Computed values

compound; symmetry; case; theory; remark; 900 K Seebeck coefficient when doped to 1e+18 carriers per cubic centimeter [μV/K]; 900 K Seebeck coefficient when doped to 1e+19 carriers per cubic centimeter [μV/K]; 900 K Seebeck coefficient when doped to 1e+20 carriers per cubic centimeter [μV/K]; 900 K Seebeck coefficient when doped to 1e+21 carriers per cubic centimeter [μV/K]
hexagonal Ir3TmB2; P6/mmm, No. 191; conduction electrons; r2SCAN + SOC; The undoped crystal's own electrons and holes change the coefficient by 10 μV/K or more up to 10²¹ per cm³ at 300 K, up to 10²¹ at 600 K and up to 10²¹ at 900 K, and the second set's often at heavier doping and lower temperature too. Those values hang on the overlap, and on giving electrons and holes the same relaxation time. r2SCAN can close a real gap. In the DFT code and without spin-orbit coupling, HSE06 gives these bands no gap; -29; -29; -29; -28